r2SCAN+U run on MnCrAsO6 (P42nm) finished: absolute value of the nuclear quadrupole coupling constant of chromium = 2.43 MHz, frequency of the uppermost Cr NQR line = 1.29 MHz, As-site Vzz = 2.87 ×10²¹ V/m², η of the EFG at As = 0.92, absolute value of the nuclear quadrupole coupling constant of arsenic = 21.6 MHz, frequency of the uppermost As NQR line = 12.2 MHz